Calculated properties

Formula & Functional & Remark & Result \\
\hline
YIr2 on ZnO(000-1) & r2SCAN with HSE06 band edges & this method failed its lab check & electron barrier -0.99 eV; hole barrier 3.49 eV \\
Sb/diamond (001) stack & r2SCAN with HSE06 band edges & this method failed its lab check & electron barrier 4.34 eV; hole barrier 0.96 eV \\
amorphous Be2In2O5 on GaN & r2SCAN with hybrid band edges & a learned potential made the glass; this method failed a lab check: barrier for electrons & electron barrier -0.608 eV \\
P63/mmc Hf(0001) on P-4m2 Si3Ge(112) [diamond structure (110)] & r2SCAN+rVV10 with HSE06 band edges & this method failed a lab check: a barrier's change between two metals on one substrate & electron barrier 0.34 eV; hole barrier 0.49 eV \\
Pm-3m ScRh3(100) on P42/nmc ZrO2(001) & r2SCAN+rVV10 with HSE06 band edges & this method failed a lab check: a barrier's change between two metals on one substrate & electron barrier 0.82 eV; hole barrier 4.87 eV \\
hexagonal YCu$_5$ (10$\bar{1}$0)/tetragonal Sr$_4$P$_2$O (101) & r2SCAN+rVV10 with HSE06 band edges & this method failed a lab check: a barrier's change between two metals on one substrate & electron barrier 0.65 eV; hole barrier 1.26 eV \\
MoSi$_2$N$_4$ monolayer in contact with Pd (100) & r2SCAN+rVV10 with HSE06 band edges & this method failed a lab check: a barrier's change between two contacts, against spectra & electron barrier 0.504 eV; hole barrier 1.873 eV \\
CaSiO$_3$/GaN interface & r2SCAN with hybrid band edges & a learned potential made the glass; this method failed a lab check: barrier for electrons & electron barrier 2.703 eV \\
V$_3$Sn/Ge (110) stack & r2SCAN with HSE06 band edges & this method failed its lab check & electron barrier 0.60 eV; hole barrier 0.06 eV \\
SrGe/diamond (001) stack & r2SCAN with HSE06 band edges & this method failed its lab check & electron barrier 4.07 eV; hole barrier 1.22 eV \\
hexagonal Hf (0001)/tetragonal Ba$_2$SnO$_4$ (001) & r2SCAN+rVV10 with HSE06 band edges & this method failed a lab check: a barrier's change between two metals on one substrate & electron barrier 0.21 eV; hole barrier 4.22 eV \\
WRh$_3$/InAlP$_2$ (001) stack & r2SCAN with HSE06 band edges & this method failed its lab check & electron barrier 1.31 eV; hole barrier 0.92 eV \\
cubic TiN (100)/orthorhombic InBr (010) & r2SCAN+rVV10 with HSE06 band edges & this method failed a lab check: a barrier's change between two metals on one substrate & electron barrier -0.03 eV; hole barrier 1.34 eV \\
V3Ge on AlGaAs2(001) & r2SCAN with HSE06 band edges & this method failed its lab check & electron barrier 0.91 eV; hole barrier 0.83 eV \\
Pt(001)/GaN(0001) interface & DFT (r2SCAN) & the cell has a built-in field; an idealized interface; this method failed its lab check on Si and Ge & electron barrier 1.58 eV; hole barrier 0.77 eV \\
NiAl on N-terminated diamond(001) & r2SCAN with HSE06 band edges & this method failed its lab check & electron barrier 3.31 eV; hole barrier 1.99 eV \\
amorphous Lu0.7Hf0.3O1.65 on Si & r2SCAN with hybrid band edges & a learned potential made the glass; this method failed its lab check & electron barrier 1.542 eV; hole barrier 3.132 eV \\
cubic PtAl (100)/cubic BN (110) & r2SCAN+rVV10 with HSE06 band edges & this method failed a lab check: a barrier's change between two metals on one substrate & electron barrier 3.25 eV; hole barrier 2.54 eV \\
Zr$_{0.7}$Si$_{0.3}$O$_{1.22}$N$_{0.52}$/Ge interface & r2SCAN with hybrid band edges & a learned potential made the glass; this method failed its lab check & electron barrier 2.101 eV; hole barrier 1.594 eV \\
Cu (001) in contact with SnO2-terminated BaSnO$_3$ (001) (cubic perovskite structure) & r2SCAN+rVV10 with HSE06 band edges & - & electron barrier -0.05 eV \\
cubic CuAu$_3$ (110)/hexagonal YInO$_3$ (11$\bar{2}$0) & r2SCAN+rVV10 with HSE06 band edges & this method failed a lab check: a barrier's change between two metals on one substrate & electron barrier 0.56 eV; hole barrier 3.01 eV \\
hexagonal Cd (0001)/trigonal CaZn$_2$P$_2$ (0001) & r2SCAN+rVV10 with HSE06 band edges & this method failed a lab check: a barrier's change between two metals on one substrate & electron barrier 1.05 eV; hole barrier 0.44 eV \\
Pt (111) in contact with Nb$_2$O$_5$ (110) (B-type pentoxide structure) & r2SCAN+rVV10 with HSE06 band edges & - & electron barrier 1.74 eV \\
cubic Au (111)/orthorhombic YF$_3$ (010) & r2SCAN+rVV10 with HSE06 band edges & this method failed a lab check: a barrier's change between two metals on one substrate & electron barrier 4.34 eV; hole barrier 5.98 eV \\
TiAl (101) in contact with SrF$_2$ (111) (fluorite structure) & r2SCAN+rVV10 with HSE06 band edges & - & electron barrier 2.86 eV \\
tetragonal TaO$_2$ (100)/cubic HfO$_2$ (110) & r2SCAN+rVV10 with HSE06 band edges & this method failed a lab check: a barrier's change between two metals on one substrate & electron barrier 0.93 eV; hole barrier 4.50 eV \\
ScP/ZnO (0001) stack & r2SCAN with HSE06 band edges & this method failed its lab check & electron barrier -0.61 eV; hole barrier 3.11 eV \\
Pm-3m TiRu(110) on Pm-3m K3OI(110) & r2SCAN+rVV10 with HSE06 band edges & this method failed a lab check: a barrier's change between two metals on one substrate & electron barrier 1.82 eV; hole barrier 0.54 eV \\
HfB$_2$/AlGaN$_2$ (0001) stack & r2SCAN with HSE06 band edges & this method failed its lab check & electron barrier 1.98 eV; hole barrier 2.21 eV \\
TiN (001) in contact with Al$_2$O$_3$ (11$\bar{2}$0) (corundum structure) & r2SCAN+rVV10 with HSE06 band edges & - & electron barrier 2.62 eV \\
YCu$_5$/AlN (0001) stack & r2SCAN with HSE06 band edges & this method failed its lab check & electron barrier 2.82 eV; hole barrier 2.79 eV \\
Ni$_2$Si/Si (001) stack, with O segregated at the interface & r2SCAN with HSE06 band edges & this method failed its lab check & electron barrier 0.54 eV; hole barrier 0.58 eV \\